{"formula": "HgP2", "sg": "P63/mmc", "xc": "GGA-PBEsol", "remark": "without LO-TO splitting", "highest Γ-point phonon frequency [cm^-1]": 510}
{"formula": "Cd2OSe", "sg": "P3m1", "case": "at 1 GPa", "xc": "r²SCAN", "remark": "without LO-TO splitting", "highest Γ-point phonon frequency [cm^-1]": 418}
{"formula": "Ta2Nb2GeSi", "sg": "P4mm", "xc": "SevenNet-0 (machine-learned potential)", "remark": "without LO-TO splitting", "highest Γ-point phonon frequency [cm^-1]": 334}
{"formula": "InAlB2P4", "sg": "Pm", "xc": "PET-OMat-S (machine-learned potential)", "remark": "without LO-TO splitting", "highest Γ-point phonon frequency [cm^-1]": 708}
{"formula": "Ba2CaS3", "sg": "Immm", "xc": "PET-OMAD-S (machine-learned potential)", "remark": "without LO-TO splitting", "highest Γ-point phonon frequency [cm^-1]": 229}
{"formula": "SrGa4S7", "sg": "C2/c", "xc": "GGA-PBEsol", "remark": "without LO-TO splitting", "highest Γ-point phonon frequency [cm^-1]": 415}
{"formula": "Sr2LaNbO6", "sg": "C2/m", "case": "in the unit cell of Ba2LaNbO6", "xc": "GGA-PBEsol", "remark": "without LO-TO splitting", "highest Γ-point phonon frequency [cm^-1]": 701}
{"formula": "HfTiSi", "sg": "Ima2", "xc": "PET-OMat-S (machine-learned potential)", "remark": "without LO-TO splitting", "highest Γ-point phonon frequency [cm^-1]": 378}
{"formula": "Zn3SnTe4", "sg": "I-42m", "xc": "GGA-PBEsol", "remark": "without LO-TO splitting", "highest Γ-point phonon frequency [cm^-1]": 185}
{"formula": "Os4Al3Si", "sg": "P4/mmm", "xc": "HSE06", "remark": "without LO-TO splitting", "highest Γ-point phonon frequency [cm^-1]": 385}
{"formula": "MgGeAs2", "sg": "I-42d", "case": "under 1.5 GPa pressure", "xc": "PBEsol+D3(BJ)", "remark": "without LO-TO splitting", "highest Γ-point phonon frequency [cm^-1]": 323}
{"formula": "ZrSn2Se6", "sg": "C2/m", "xc": "r²SCAN+D3(BJ)", "remark": "without LO-TO splitting", "highest Γ-point phonon frequency [cm^-1]": 253}
{"formula": "PdGaO2", "sg": "P63/mmc", "xc": "GGA-PBEsol", "remark": "without LO-TO splitting", "highest Γ-point phonon frequency [cm^-1]": 725}
{"formula": "CsHS", "sg": "P21/m", "case": "-0.5% biaxial strain in the (010) plane", "xc": "r²SCAN", "remark": "without LO-TO splitting", "highest Γ-point phonon frequency [cm^-1]": 2662}
{"formula": "FeAl", "sg": "Imma", "case": "at 6 GPa", "xc": "PET-OMat-S (machine-learned potential)", "remark": "without LO-TO splitting", "highest Γ-point phonon frequency [cm^-1]": 401}
{"formula": "ZrAuGe2", "sg": "P4/mmm", "xc": "GGA-PBEsol", "remark": "without LO-TO splitting", "highest Γ-point phonon frequency [cm^-1]": 214}
{"formula": "Sr4Au4As3P", "sg": "Imm2", "case": "(001) plane strained biaxially by -1%", "xc": "MACE-MPA-0 (machine-learned potential)", "remark": "without LO-TO splitting", "highest Γ-point phonon frequency [cm^-1]": 268}
{"formula": "YScIn2N4", "sg": "I4/mmm", "xc": "PET-OMat-S+D3(BJ) (machine-learned potential)", "remark": "without LO-TO splitting", "highest Γ-point phonon frequency [cm^-1]": 500}
{"formula": "MgSnO3", "sg": "C2/m", "xc": "GGA-PBEsol", "remark": "without LO-TO splitting", "highest Γ-point phonon frequency [cm^-1]": 679}
{"formula": "LaFeF6", "sg": "Fm-3m", "case": "(110) plane strained biaxially by -0.8%", "xc": "CAM-B3LYP", "remark": "without LO-TO splitting", "highest Γ-point phonon frequency [cm^-1]": 626}
{"formula": "SrLa2S2F4", "sg": "I4/mmm", "case": "(001) in-plane biaxial strain of +1%, no out-of-plane cell relaxation", "xc": "GGA-PBEsol", "remark": "without LO-TO splitting", "highest Γ-point phonon frequency [cm^-1]": 368}
{"formula": "Mg4AuCu3", "sg": "P4/mmm", "xc": "GGA-PBEsol", "remark": "without LO-TO splitting", "highest Γ-point phonon frequency [cm^-1]": 292}
{"formula": "cubic KTaO3", "case": "uniaxially strained by -1% along [111]", "xc": "PET-OMAD-S (machine-learned potential)", "remark": "without LO-TO splitting", "highest Γ-point phonon frequency [cm^-1]": 535, "measured": "unstrained KTaO3 (cubic perovskite, Pm-3m): highest zone-centre phonon = 838 cm⁻¹ (232 K, infrared reflectance)"}
{"formula": "monoclinic Cu2SiS3", "sg": "Cc", "case": "+1.8% shear strain between [010] and [100]", "xc": "HSE06", "remark": "without LO-TO splitting", "highest Γ-point phonon frequency [cm^-1]": 572}